Calculated properties

encounter complex in the gas-phase protolytic reaction of ScBr$_2$F with HF yielding ScBrF$_2$ and HBr, singlet
functional: ωB97X-D3(BJ)
r(H–Br) for the bond made in the reaction: 2.26 angstrom
Mayer bond order (MBO) of the H–Br bond created during the reaction: 0.13

TaBr$_4$F + HF → TaBr$_3$F$_2$ + HBr TS (protolysis, gas phase), singlet path
functional: ωB97X-D3(BJ)
length of the forming H–Br bond: 1.63 angstrom
MBO of the forming H–Br bond: 0.59

the gas-phase silylation ScBr3 + SiHCl3 → Sc(SiCl3)Br2 + HBr
functional: ωB97X-D3(BJ)
new H–Br bond length in the second product: 1.42 angstrom
MBO of the newly formed H–Br bond in product 2: 0.99

protolysis transition state (TiBr$_4$ + CH$_3$C(O)OH → Ti(CH$_3$C(O)O)Br$_3$ + HBr, gas phase), singlet path
functional: ωB97X-D3(BJ)
length of the forming H–Br bond: 1.45 angstrom
MBO of the forming H–Br bond: 0.89